Calculated properties

At the HSE06 ΔSCF on r2SCAN geometries level, an O atom (neighbours Ga at 2.02 Å (which has 5 O), In at 2.08 Å (5 O), In at 2.10 Å (5 O), Zn at 2.40 Å (5 O); 2.55 Å from the defect) at an O vacancy holding one H (charge -1; as H on metal; the missing O was bonded to 1 In, 1 Ga and 1 Zn; nearest metals In at 1.6 Å, Ga at 1.7 Å, Zn at 2.5 Å, Zn at 2.7 Å and Ga at 3.7 Å) in amorphous InGaZnO4 (remark: not checked against measurements; a learned potential made the glass; metals trap two of the electrons, and in HSE06 such forms are almost never as stable as charge +1; without the cell's charged background, about 0.2 eV higher per unit of positive charge) shows a core-level O 1s binding-energy shift (relative to its element's mean in the defect-free film) of -0.49 eV.